First-principles data

| crystal | symmetry | case | method | remark | result |
|---|---|---|---|---|---|
| RhLiCu$_{4}$ | F-43m | - | DFT-PBEsol | - | K$_{0}$ 140 GPa |
| hexagonal TiB$_{2}$ | - | -0.75% [11-20] uniaxial strain | CHGNet 0.3.0 (machine-learned potential) | - | lowest optical-branch frequency at the BZ center (negative for an imaginary mode) 202.2 cm⁻¹ |
| In$_{5}$Ga$_{2}$P$_{7}$ | I-4m2 | - | PET-OMAD-S (machine-learned potential) | without LO-TO splitting | top zone-centre optical mode 344 cm⁻¹ |
| La$_{2}$TaNbSe$_{8}$ | C2 | with the lattice vectors of Lu$_{2}$TaNbSe$_{8}$ | DFT-r2SCAN | without LO-TO splitting | top zone-centre optical mode 295 cm⁻¹ |
| GaTaO4 | Cmmm | +3% uniaxial strain along [100], other dimensions held | PET-MAD-S 1.6 (machine-learned potential) | - | elastic strain energy 16.17 meV per atom; uniaxial stress σ (positive in tension) 15.48 GPa |
| MgZn$_{3}$Te$_{4}$ | P-43m | - | DFT (LDA) | - | atomic volume 29.2 A^3/atom |
| Zr$_{6}$CO$_{2}$ | P-31m | - | LAK | - | calculated bandgap 0.00 eV |
| Ag$_{2}$CdPbO$_{4}$ | I-42m | - | DFT-r2SCAN | - | density 7.318 g/cc; average distance from each atom to its closest neighbor 2.165 Å; a-axis lattice constant 4.986 Å; length of lattice vector c 10.94 Å; average Ag-site bond length (4 nearest neighbors) 2.326 Å |